Calculated properties

* InGaAl3P5 (Imm2), (100) surface, 3.9 Å film: optPBE-vdW (remark: doubtful: it includes the strain energy of another functional's geometry) specific surface energy 0.78 J/m²
* InGa2AlS6 (C2/c), (001) surface, 6.2 Å film: DFT (LDA) ionisation energy 6.38 eV
* TiPdNiAl(110) surface (F-43m), 8.5 Å film: SevenNet-l3i5 (machine-learned potential) specific surface energy 1.35 J/m²
* Cr3Si-type Mo3Al, Sc_{Al} center, 1 in 8: SCAN (remark: doubtful: it includes the strain energy of another functional's geometry) substitution energy 1.96 eV
* VW5Mo6(001) surface (Immm), 6.6 Å film: r²SCAN+SOC workfunction 4.81 eV
* A15 Nb3Al (Pm-3n), Re_{Al} center, 1 in 8: PET-OMAD-S (machine-learned potential) substitution energy 0.01 eV
* trirutile NiTa2O6, Ge_{Ni} center, 1 in 4: DFT (r2SCAN) total magnetic moment per cell 6 μB, highest spin moment of any atom 1.695 μB
* Ta5Pt(100) surface (C2/m), 4.8 Å film: r²SCAN+SOC (remark: doubtful: it includes the strain energy of another functional's geometry) specific surface energy 3.48 J/m²
* BaSrCaLaTe4 (P2/m): HSE12s K0 40 GPa
* MgHg2Te3(100) surface (Cmc21), 20.6 Å film: hybrid DFT (HSE06) nearest-neighbor distance averaged over all atoms 2.795 angstrom, extent of the slab's atomic coordinates along the surface normal 18.71 angstrom, minimum interatomic distance 2.743 angstrom
* ordered Hg0.25Zn0.75S (Pm), neutral V_{S} center (site 4 of 4), 32-atom cell: hybrid DFT (HSE06) computed largest Eg near the Fermi energy 2.837 eV, computed E_LUMO − E_HOMO 2.837 eV
* Sc2CrH6 (Fm-3m): DFT-PBEsol single-crystal elastic constant C44 63.06 GPa, VRH Poisson's ratio 0.210, speed of sound (longitudinal, polycrystalline) 7.796 km s⁻¹, transverse wave speed cT in a polycrystalline solid 4.721 km s⁻¹, Debye temperature ΘD from the average sound velocity 791.2 K
* gamma-Nb5Si3, Sb_{Nb} center (8-fold site), 1 in 20: DFT (r2SCAN) a-axis lattice constant 7.583 angstrom, cell length c 5.259 angstrom, average bond length at the dopant site (8 nearest neighbors) 2.742 angstrom, volumetric strain based on volume per atom 0.849 %
* Pt11Al5 (P2/m), Zn_{Pt} center (site 1 of 7), 1 in 22: r²SCAN+SOC (remark: doubtful: it includes the strain energy of another functional's geometry) substitution energy -0.57 eV
* MgZrPd (P31m), neutral Pd_{Mg} center, 27-atom cell, from the pure elements: DFT-PBEsol ΔEf -0.84 eV
* MgRh6Si4 (P-6m2), Sb_{Si} center (9-fold site), 1 in 12: r²SCAN+SOC density of states within about 0.4 eV of the Fermi energy 0.357 states/eV per atom
* CrWCN (P3m1): MACE-MPA-0 (machine-learned potential) G_Hill 109.5 GPa, Hill-averaged Young's modulus 291.1 GPa, single-crystal elastic constant C11 435.0 GPa, single-crystal elastic constant C12 199.9 GPa, single-crystal elastic constant C13 198.1 GPa, single-crystal elastic constant C33 498.3 GPa
* Cd6S2Se3Te(10-10) surface (P31m), 19.3 Å film: HSE12s ionisation energy 6.29 eV
* ordered Sn0.4Ge0.6 (Cm), neutral V_{Sn} center (site 4 of 4), 30-atom cell: hybrid DFT (HSE06) density of states within about 0.4 eV of the Fermi energy 0.187 states/eV per atom
* Fe2Ge3 (P-4c2): HSEsol computed largest Eg near the Fermi energy 0.604 eV, computed E_LUMO − E_HOMO 0.604 eV
* NaAgMnTe2 (P3m1), As_{Te} center (next to 1 Ag and 3 Mn), 1 in 12: DFT (r2SCAN) (remark: not the ground state) total magnetic moment per cell 29.01 μB, highest spin moment of any atom 4.527 μB
* FrOsF6 (R-3), neutral V_{F} center, 24-atom cell, from the pure elements: DFT (r2SCAN) (remark: doubtful: it includes the strain energy of another functional's geometry) ΔEf 4.76 eV
* UPTe(100) surface (I4/mmm), 4.0 Å film: rVV10 magnetic moment 0.79 Bohr magnetons per atom
* HfCrP (P-62m): DFT-PBEsol lowest ω_opt(Γ) (< 0 if imaginary) 113.2 cm^-1